compound & symmetry & functional & remark & alloy formation enthalpy from the Pnma parent compounds PbSO$_{3}$ and BaSO$_{3}$ [meV atom⁻¹] \\
\hline
BaPb3S4O12 & Pm & LDA & doubtful: it includes the strain energy of another functional's geometry & -2.142 \\